YMn3Al4O12 (Im-3)
functional: r²SCAN+U
bulk modulus: 229 GPa

monoclinic Al2Zn3S6 (C2, monoclinic)
functional: r2SCAN meta-GGA
bulk modulus: 61 GPa